First-principles data

NiAl (CsCl prototype), Σ5 (310)[001] symmetric tilt GB, Mo on Ni site, substituted for the most compressed Ni atom, one solute atom per 0.78 nm² of grain boundary
functional: r2SCAN meta-GGA
remark: not checked against measurements
energy change on moving the solute from a substitutional site in bulk NiAl to the segregation site: -0.06 eV